formula	space group	system	method	remark	result	expt.
TaSi3C2Ge2	#8	Sb_Si (site 1 of 3), 1-in-9 replacement	DFT-LDA	doubtful: it includes the strain energy of another functional's geometry	energy of substitution 2.1 eV	-
Zr4Co7Ge6	Im-3m	-	rev-vdW-DF2	-	electronic DOS in a window of about ±0.4 eV centered on the Fermi energy 0.549 states/eV per atom	-
CuHf2Sb3	P-4m2	Pb substituting for Cu, 1 in 4	DFT (PBE)	-	unit-cell parameter a 3.955 Å; c lattice constant 8.655 Å; ⟨d⟩ from the doped site to its 8 NNs 3.007 Å; ΔV_atom/V_atom 2.791 %	-
ordered W0.5Mo0.5Al3	#2	-	revTPSS	-	magnetic moment per atom 0.1 μB per atom	-
ZrWN2	P-6m2	B substituting for N (next to 3 W and 2 Zr), 1 in 16	DFT (PBEsol)	doubtful	energy of substitution 0.9 eV	-
Ta2NbSi6	#21	-	PET-OMat-S (machine-learned potential)	-	atomic volume 15 Å3/atom	-
ordered In0.5Al0.5Sb	#122	neutral In_Sb, 32 atoms/cell	DFT (PBEsol)	-	mean radial displacement of the defect's first coordination shell (positive outward) 0.019 Å; largest displacement of a host atom 0.146 Å	-
L10 PtPd	-	neutral Pd_Pt, -0.5% biaxial strain in the (001) plane, 32-atom supercell	PBE+rVV10L	doubtful	electronic DOS in a window of about ±0.4 eV centered on the Fermi energy 1.499 states/eV per atom	-
GaAlNP(11-20) surface	#156	t_film = 5.3 Å	HSE06 hybrid DFT	-	electron affinity χ 4.0 eV	-
ordered CdS0.5Se0.5	#156	neutral Va_Cd (next to 4 S), 32-atom supercell, elemental reference states	DFT (PBEsol)	-	formation energy E_f 3.8 eV	-
rutile GeO2	#136	P_O, 1-in-16 replacement	DFT (PBE)	-	net spin magnetic moment per cell 0.969 Bohr magnetons; max. atomic spin moment m_s 0.332 Bohr magnetons	-
Li2HgI4	#111	-	DFT (PBE)	-	ε_s 8	-
LiSbO2	#99	nanosheet, layer count 4	rev-vdW-DF2	-	mean nearest-neighbor separation 1.995 Å; geometric thickness (center to center of the outermost atoms) 14.26 Å; average interlayer spacing 4.262 Å	-
In2CS(11-20) surface	#156	t_film = 3.8 Å	DFT-LDA	doubtful: it includes the strain energy of another functional's geometry	surface formation energy 0.8 J m⁻²	-
NiGa2S4	#164	nanosheet, 1-layer-thick film	r2SCAN meta-GGA	not the ground state	E_vac − E_VBM 4.8 eV	-
InVO4	Cmcm	-	DFT (PBEsol)	-	theoretical band-gap energy 3.1 eV	-
ordered AlAs0.8Sb0.2(11-20) surface	#160	t_film = 8.2 Å	revPBE+D3(BJ)	-	electron affinity χ 4.2 eV	-
Ga4ScAlN6	#8	-	r²SCAN+D3(BJ)	-	ε_s 10	-
wurtzite CdS	-	Sb_S, 1-in-18 replacement	DFT (PBEsol)	doubtful: the moment doesn't fit the electron count, so bands are partly filled on this k-mesh	net spin magnetic moment per cell 0.842 Bohr magnetons; max. atomic spin moment m_s 0.174 Bohr magnetons	-
Ni3Al2	#123	Co_Ni (next to 4 Al and 10 Ni), 1-in-24 replacement	DFT (PBEsol)	-	unit-cell parameter a 2.870 Å; c lattice constant 13.89 Å; ⟨d⟩ from the doped site to its 14 NNs 2.591 Å; ΔV_atom/V_atom 0.000 %	-
low cristobalite (SiO2)	-	(001) face, t_film = 8.8 Å	DFT (PBEsol)	-	E_vac − E_VBM 8.1 eV	SiO2 (amorphous): ionisation energy = 9.4 eV
C54-TiSi2(100) surface	-	t_film = 3.6 Å	DFT (PBEsol)	-	electronic DOS in a window of about ±0.2 eV centered on the Fermi energy 0.647 states/eV per atom	-
Mg3H4O5	#164	neutral Va_H (site 2 of 2), 48-atom supercell, elemental reference states	rev-vdW-DF2	-	formation energy E_f 2.9 eV	-
rock-salt ScN(001) surface	#225	t_film = 8.9 Å	DFT (PBEsol)	-	mean nearest-neighbor separation 2.171 Å; separation of the film's two opposite outermost atomic planes 6.595 Å; separation of the closest pair of atoms 2.161 Å	-